{"compound": "Sc3InAlN5", "space_group": "#160", "system": "under biaxial strain of +1.2% in the (0001) plane", "method": "PET-OMat-S (machine-learned potential)", "total energy per atom referenced to zero strain [meV atom⁻¹]": 4.507, "mean in-plane stress σ∥ (positive = tensile) [GPa]": 5.270}
{"compound": "NbZr2CN2", "space_group": "#107", "method": "PBE", "density of states N(E) averaged over approximately EF ± 0.2 eV [states/eV per atom]": 0.315, "unscreened plasma energy averaged over polarisation directions [eV]": 6.406, "free-carrier plasma energy in the ab plane [eV]": 7.404, "Drude plasma energy ħω_p along the c axis [eV]": 3.667, "direction-averaged ρλ [10⁻¹⁶ Ω m²]": 9.185, "resistivity–mean free path product in the basal plane [10⁻¹⁶ Ω m²]": 7.075}
{"compound": "SnSi3O8", "space_group": "#5", "method": "rigid-ion Morse (force field)", "K0 [GPa]": 10}
{"compound": "Ca3GeS", "space_group": "#74", "system": "uniaxial strain ∥ [010]: -4.5%", "method": "r2SCAN+rVV10", "volume [Å³/atom]": 27.3}